First-principles data

When the (001) surface of La$_{3}$Ni$_{3}$Ge$_{2}$ (space group #63) (7.9 Å thick) is calculated with r²SCAN+rVV10, the work function is 3.29 eV.
We ran r²SCAN on the (101) surface of WMo$_{4}$Si$_{3}$ (space group #140) (10.9 Å thick) and found that its surface formation energy is 2.43 J m⁻².